First-principles data

GGA-PBEsol run on huntite-type ErAl3B4O12, neutral vacancy on the B sublattice (VB) (site 1 of 2), 40-site supercell finished: average outward displacement of the defect's nearest neighbors = 0.018 angstrom, largest displacement magnitude among host-lattice atoms = 0.033 angstrom
r²SCAN+D3(BJ) run on Sn4PtS10 (P-3m1, no. 164) finished: lattice constant a = 3.634 angstrom, c-axis lattice parameter = 28.98 angstrom
r²SCAN run on Sc5RuPd4 (P4/mmm) finished: electronic density of states near the Fermi level (within about 0.4 eV) = 0.529 states/eV per atom
MACE-MPA-0 (machine-learned potential) run on MgNi2Sb (Fm-3m), (110) surface, 4.3 Å film finished: specific surface energy = 0.69 J m⁻²
r²SCAN+SOC run on SrCaF2 (R-3m, no. 166) finished: electronic density of states near the Fermi level (within about 0.2 eV) = 0.207 states/eV per atom, mean Fermi velocity ⟨v_F⟩ = 2.863 10⁵ m/s
DFT-LDA run on LiF2H (R-3m, no. 166), S replacing F (SF), 1 out of 16 finished: total magnetization of the cell = 1 μ_B, maximum spin magnetic moment on a single atom = 0.769 μ_B
HISS run on CeY3Rh4P4 (C2) (remark: doubtful: it includes the strain energy of another functional's geometry) finished: enthalpy of mixing ΔH_mix from the I41md end members YRhP and CeRhP = -1.107 meV/atom
MS-B86bl run on Pd2In (Pnma), (010) surface, 8.4 Å film finished: WF = 4.34 eV
MACE-MPA-0 (machine-learned potential) run on Ca3Nb3Ir6Al2Zn (F222, no. 22) finished: transverse sound velocity v_t of the polycrystalline aggregate = 1.859 km s⁻¹, elastic Debye temperature θ_D = 231.6 K
GGA-PBEsol run on Zn2InAsN4 (Pmn21, no. 31) (remark: doubtful) finished: directional harmonic mean hole mass ⟨1/m_h*⟩⁻¹ = 0.397 m₀
r²SCAN run on Pt3Si (Pnma, no. 62), (001) slab, 8.3 Å thick finished: WF = 5.08 eV
HSE run on MgZr3Pt2PdAl2 (Amm2, no. 38), (010) slab, 6.2 Å thick (remark: doubtful: it includes the strain energy of another functional's geometry) finished: specific surface energy = 2.20 J m⁻²
r²SCAN run on LaZrSi (P4/nmm, no. 129) finished: lattice constant a = 4.325 angstrom, c-axis lattice parameter = 8.067 angstrom, density = 5.684 g/cc, mean nearest-neighbour distance = 2.973 angstrom, average distance from Zr to its 8 nearest neighbors = 2.954 angstrom
MS1 run on ScRh6As4 (P-6m2), neutral As vacancy (9-fold site), 33-atom cell, from the pure elements (remark: doubtful: it includes the strain energy of another functional's geometry) finished: energy of formation = 2.77 eV
GGA-PBEsol run on Ba3Sr4 (I4/mmm, no. 139), (101) slab, 4.7 Å thick (remark: doubtful) finished: electronic density of states near the Fermi level (within about 0.2 eV) = 1.784 states/eV per atom
BEEF-vdW run on NiAs-type TiS, N replacing S (NS), 1 out of 18 finished: electronic density of states near the Fermi level (within about 0.4 eV) = 0.665 states/eV per atom
r²SCAN+D4 run on LiInP2O7 (P21, no. 4), Mg replacing Li (MgLi), 1 out of 6 (remark: doubtful: the cell isn't fully relaxed) finished: total magnetization of the cell = 1 μ_B, maximum spin magnetic moment on a single atom = 0.293 μ_B
HSE03+SOC run on BaPt2Al2 (P4/nmm, no. 129), (100) slab, 4.4 Å thick finished: calculated band gap = 0.00 eV
AM05 run on ScGeTe (P4/nmm, no. 129), (100) slab, 17.2 Å thick finished: electronic density of states near the Fermi level (within about 0.2 eV) = 0.479 states/eV per atom
r²SCAN+D3(BJ)+SOC run on Mg6Ga2N (Fm-3m, no. 225), (111) slab, 14.9 Å thick (remark: doubtful: it includes the strain energy of another functional's geometry) finished: specific surface energy = 0.97 J m⁻²
r²SCAN run on Mn2ZnC (R3m, no. 160) finished: net spin moment = 1.21 μB per atom
r²SCAN run on In5AlAs5Sb (P3m1), neutral As vacancy (site 1 of 5), 36-atom cell finished: average outward displacement of the defect's nearest neighbors = -0.373 angstrom, largest displacement magnitude among host-lattice atoms = 0.404 angstrom
HSE run on In3AlP3As (R3m, no. 160), neutral vacancy on the P sublattice (VP) (site 5 of 6), 48-site supercell (remark: doubtful: the k-mesh, or the interpolation on it, may be too coarse) finished: calculated maximum gap around the Fermi energy = 0.466 eV, calculated E_LUMO − E_HOMO = 0.000 eV, total magnetization of the cell = 0.500 μ_B, maximum spin magnetic moment on a single atom = 0.084 μ_B
GGA-PBEsol run on Ag3AuSn4Sb4 (P-43m, no. 215) finished: incompressibility = 68 GPa